Computed values

A-type La₂O₃, complex formed by Zr at the La position and a H interstitial defect, charge +1, spin 1/2, about C1 symmetry, nucleus: La with 7 O at 2.33 to 2.94 Å and 1 H at 2.71 Å, 2.71 Å from the atom with the most spin; PBEsol on HSE06 geometries (remark: hardly checked against measurements for such a metal; this charge is never the stable one; the isotropic part lacks core polarization); isotropic ¹³⁹La hyperfine coupling a 51.5 MHz; axial ¹³⁹La hyperfine coupling b (A∥ = a + 2b) 6.99 MHz
monoclinic HfO2 [P21/c], C on O's site next to La on Hf's site, charge -2, spin 1/2, on the O site with 4 Hf at a mean 2.20 Å, about C1 symmetry, nucleus: La with 6 O at 2.25 to 2.46 Å and 1 C at 2.37 Å, part of the defect, 2.37 Å from the atom with the most spin; hybrid DFT (HSE06) (remark: the isotropic part lacks core polarization); isotropic ¹³⁹La hyperfine coupling a 331 MHz; axial ¹³⁹La hyperfine coupling b (A∥ = a + 2b) 71.7 MHz